Calculated properties

| formula | space group | case | theory | result |
|---|---|---|---|---|
| Nb4Ta4AsP7 | Cm | Mo replacing Ta (Mo_Ta) (site 2 of 4), 1 in 8 | r2SCAN | a-axis length 15.18 Å; lattice constant b 3.353 Å; cell parameter along the c axis 11.90 Å; average of the 6 shortest interatomic distances from the doping site 2.522 Å; relative variation of the volume per atom -0.566 % |
| Cd3O2Cl2 | P21/c | - | HSE06 | a-axis length 6.482 Å; lattice constant b 6.758 Å; cell parameter along the c axis 6.705 Å; D_calc 5.539 g/cm³; average nearest-neighbor distance 2.314 Å; lattice parameter β (conventional cell) 116.0 ° |